- amorphous Ga-Zn oxide (Ga:Zn = 1:5), Zn atom (neighbours O at 1.90, 1.92 and 1.92 Å; nearest metal Zn at 3.12 Å; 2.57 Å from the defect) at an O vacancy (charge +2; the missing O was bonded to 1 Ga and 3 Zn; nearest metals Zn at 2.0 Å, Zn at 2.4 Å, Zn at 2.6 Å, Ga at 2.6 Å and Zn at 3.0 Å): r2SCAN (remark: such values missed their lab check; a learned potential made the glass) nuclear quadrupole coupling constant C_Q of ⁶⁷Zn 48.9 MHz, electric field gradient asymmetry parameter 0.07